Computed values

At the DFT-HSE06 level, a (001)-oriented Ba2Sr2Zn surface in I4/mmm (13.4 Å thick film) shows a work function of 2.7 eV.

At the r2SCAN+rVV10 level, a (100)-oriented MoCr4 surface in I4/m (12.9 Å thick film) shows a work function of 4.5 eV.

At the DFT-HSE06 level, a (100)-oriented La4CoBi2 surface in I4/mmm (7.4 Å thick film) shows a work function of 3.0 eV.

According to DFT-HSE06, a (110)-oriented slab of Pt8Pd (around 12 Å thick, {100} surface in the parent cubic setting, substitutional Ni on the outermost Pt sites) has a work function of 3.8 eV.

According to DFT-r2SCAN, a (100)-oriented V7Co surface in I4/mmm (8.2 Å thick film) has a work function of 4.8 eV.

According to r2SCAN-L, a (100)-oriented slab of BaFeSi3 (about 8 Å thick, orientation given in the ordered crystal's axes, with nickel in place of the outermost iron) has a work function of 3.2 eV.

According to DFT-HSE06, a (110)-oriented Y4TaN5 surface in I4 (21.1 Å thick film) has a work function of 2.6 eV.

At the SOGGA level, the (10-10) surface of CaAuAl in P-62m (18.5 Å film) shows a work function of 2.7 eV.

At the HISS+SOC level, a (101)-oriented TaRh surface in P4/mmm (9.1 Å thick film) (remark: doubtful: the cells may differ in a second way, such as a distortion that only some of them made, so their differences needn't come from the stated change) shows a work function of 4.7 eV.

At the HISS level, a (110)-oriented Mg3ZnAl surface in C2/m (12.5 Å thick film) shows a work function of 3.7 eV.

At the DFT-r2SCAN level, a (101)-oriented Ba2RhPdGa surface in P4/nmm (8.5 Å thick film) shows a work function of 2.7 eV.

At the r2SCAN+rVV10 level, a (100)-oriented Nb8Ni surface in I4/mmm (19.1 Å thick film) shows a work function of 3.7 eV.

According to DFT-PBEsol, a (001)-oriented VMo2 surface in I4/mmm (4.6 Å thick film) has a work function of 4.0 eV.

According to DFT-PBEsol, a (001)-oriented Sc2Zr3C4 surface in C2/m (14.1 Å thick film) has a work function of 2.5 eV.

According to DFT-r2SCAN, a (110)-oriented slab of Co2Pt2NiAl (thickness ≈ 8 Å) has a work function of 4.9 eV.

According to DFT-HSE06, a (110)-oriented Hf5Mn4Ga surface in P4/mmm (4.5 Å thick film) has a work function of 4.3 eV.

At the DFT-r2SCAN level, a (100)-oriented Mg5Sc4 surface in I4/mmm (9.4 Å thick film) shows a work function of 3.5 eV.

According to optB88-vdW, a (110)-oriented NbVMo3 surface in Cmcm (8.5 Å thick film) has a work function of 4.1 eV.

According to DFT-PBEsol, the (110) face of In2Se (indium(I) selenide) in C2/m (7.8 Å thick film) has a work function of 4.6 eV.

At the DFT-HSE06 level, a (100)-oriented Y2RhNiAl surface in Imm2 (8.2 Å thick film) shows a work function of 3.5 eV.

According to DFT-HSE06, the (110) surface of SrAu3Sn2 in C2/m (9.2 Å film) has a work function of 3.6 eV.

According to DFT-r2SCAN, a (110)-oriented slab of TiPd2Sn (thickness ≈ 9 Å) has a work function of 4.4 eV.

According to vdW-DF-cx, the (100) surface of Au8Zn2Sn in C2/m (7.1 Å film) (remark: doubtful) has a work function of 5.1 eV.

At the DFT-PBEsol level, the (11-20) surface of Hf4Sb2AsP in P-3m1 (3.8 Å film) shows a work function of 4.6 eV.